Simulation summary

With PBEsol on HSE06 geometries, we obtain for vanadium replacing Si in low quartz (SiO2) (charge 0, spin 1/2, about C2 symmetry, nucleus: V with 4 O at 1.76 to 1.77 Å, part of the defect and with the most spin) (remark: not checked against measurements) a CQ(⁵¹V) of 6.75 MHz. Calculations on (2,4-dimethylpentadienyl)(ethylcyclopentadienyl)ruthenium adsorbed on a full inhibitor layer of acetylacetone (enol) (bound by Hacac → C5H7O2* + ½ H2; 2.5 per nm²), less one molecule per cell, on bare Ru(0001) (1.57 nm² cell) with transition-state theory on rev-vdW-DF2//r2SCAN+rVV10 (remark: not checked against measurements; with estimated vibrations) yield an activation energy for molecular desorption from the Arrhenius equation at 250 °C of 0.77 eV, a base-10 logarithm of the rate constant for desorption of the intact molecule in s⁻¹ at 150 °C of 9.7, a base-10 logarithm of the rate constant for desorption of the intact molecule in s⁻¹ at 250 °C of 11.5 and a base-10 logarithm of the rate constant for desorption of the intact molecule in s⁻¹ at 350 °C of 12.7. Calculations on an O atom (bonded to 1 In and 3 Ga; 3.15 Å from the defect) at an O vacancy holding one H (charge +1; as H on metal; the missing O was bonded to 2 In, 1 Ga and 1 Zn; nearest metals In at 2.0 Å, Zn at 2.1 Å, Ga at 2.2 Å, In at 2.8 Å and Zn at 3.2 Å) in InGaZnO4 (amorphous) with DFT-r2SCAN (remark: not checked against measurements; a learned potential made the glass; without the cell's charged background, about 0.2 eV higher per unit of positive charge; with the core hole its sign may differ) yield an O 1s binding energy shift without final-state effects, relative to the O average in the defect-free film of 0.47 eV and an initial-state chemical shift of the O 1s XPS binding energy from the same atom's defect-free value of 0.13 eV. Calculations on an O atom (bonded to 3 In and 1 Zn; 3.51 Å from the defect) at interstitial H (charge +1; as a hydroxyl; nearest metals Zn at 2.2 Å, Zn at 2.3 Å, In at 2.7 Å, In at 2.7 Å and In at 2.8 Å) in amorphous In-Ga-Zn oxide (In:Ga:Zn = 4:1:1) with LAK on r2SCAN geometries (remark: such values missed their lab check; a learned potential made the glass; includes a lasting rearrangement of the glass) yield a C_Q(¹⁷O) of 2.56 MHz. Calculations on HCN* decomposition to CH* + N* on the Si termination of C49-TiSi2(021) in the a < c < b cell setting with harmonic transition-state theory on optB88-vdW//rev-vdW-DF2 (remark: the same calculation in rev-vdW-DF2 missed its lab check on barriers) yield a lg(k_fwd/s⁻¹) at 200 °C of 5.0, a lg(k_fwd/s⁻¹) at 300 °C of 6.4, a lg(k_fwd/s⁻¹) at 400 °C of 7.4, a lg(k_rev/s⁻¹) at 300 °C, site-normalised, unit coverages of -4.2 and a log₁₀ of the surface reaction probability per collision from the gas phase at 300 °C of 0.0. Calculations on ion-pair production in the gas phase (e + TaCl5(PH3) → TaCl4(PH3)⁺ + Cl⁻ + e) with B2GP-PLYP-D3(BJ)//ωB97X-D3(BJ) (remark: not checked against measurements) yield a 0 K thermochemical threshold energy of 6.94 eV. Calculations on HfCl4 adsorbed on bare amorphous Al2O3 substrate (1.11 nm² cell, gas at 10 Pa) with transition-state theory on ωB97M-V//r2SCAN+rVV10 (remark: not checked against measurements; one patch of a glass that a learned potential made) yield a log10 of the fractional coverage of physisorbed or chemisorbed intact molecules in equilibrium with the gas at 250 °C, not counting reactions of 0.0. With PBE0-D3(BJ), we obtain for the gas-phase reaction RhCp(CO)2 + H2 → RhH(CO)2 + CpH (remark: not checked against measurements) a reaction enthalpy ΔHr at T = 298 K of 173.0 kJ mol⁻¹ and a reaction entropy at a temperature of 298 K and a pressure of 1 bar of 67 J/(mol K).